Simulation summary

Al<sub>4</sub>Au<sub>3</sub>CuY<sub>2</sub> [P-4m2, #115]
functional: r2SCAN meta-GGA
width of hyperbolic range: 0.00 eV
mean interband ε2 from 800 to 2500 nm: 29

AgZrSc [C2/m, #12]
functional: r2SCAN meta-GGA
width of hyperbolic range: 0.00 eV
mean interband ε2 from 800 to 2500 nm: 43

AlNi<sub>5</sub>Te<sub>2</sub> [I4/mmm, #139]
functional: r²SCAN+rVV10
width of hyperbolic range: 0.00 eV
mean interband ε2 from 800 to 2500 nm: 33

BiSn<sub>4</sub>In [C2/m, #12]
functional: r2SCAN meta-GGA
width of hyperbolic range: 0.00 eV
mean interband ε2 from 800 to 2500 nm: 48

In<sub>3</sub>Y<sub>2</sub>Ba [P4/mmm, #123]
functional: r2SCAN meta-GGA
width of hyperbolic range: 0.00 eV
mean interband ε2 from 800 to 2500 nm: 31

Zn<sub>6</sub>Au<sub>6</sub>Sr [Immm, #71]
functional: r2SCAN meta-GGA
width of hyperbolic range: 0.00 eV
mean interband ε2 from 800 to 2500 nm: 62

SrPd2Bi [R-3m]
functional: r²SCAN+rVV10
width of hyperbolic range: 0.29 eV
mean interband ε2 from 800 to 2500 nm: 17

NiAuO2 [R-3m]
functional: r²SCAN+U
width of hyperbolic range: 0.00 eV
mean interband ε2 from 800 to 2500 nm: 6.0

CuNiLa [C2/m, #12]
functional: r2SCAN meta-GGA
width of hyperbolic range: 0.00 eV
mean interband ε2 from 800 to 2500 nm: 39

BaLaIn6 [Pmm2]
functional: r2SCAN meta-GGA
width of hyperbolic range: 0.00 eV
mean interband ε2 from 800 to 2500 nm: 46

InAu<sub>6</sub>La<sub>2</sub> [P-3m1, #164]
functional: r2SCAN meta-GGA
width of hyperbolic range: 0.00 eV
mean interband ε2 from 800 to 2500 nm: 43

Ga<sub>4</sub>Ni<sub>3</sub>La [P4/mmm, #123]
functional: r2SCAN meta-GGA
width of hyperbolic range: 0.00 eV
mean interband ε2 from 800 to 2500 nm: 36